Calculated properties

GGA-PBEsol run on antifluorite lithium selenide (Fm-3m), -1% biaxial strain in the (111) plane finished: softest optical mode frequency at q = 0 (negative if unstable) = 288.2 cm-1, lattice thermal conductivity at 300 K, averaged over x, y and z = 12.09 W/m-K, phonon thermal conductivity perpendicular to the c-axis at 300 K = 12.20 W/m-K, lattice contribution to the c-axis thermal conductivity at 300 K = 11.89 W/m-K, isotropic average of the lattice thermal conductivity tensor at 300 K in the absence of isotopic disorder = 13.33 W/m-K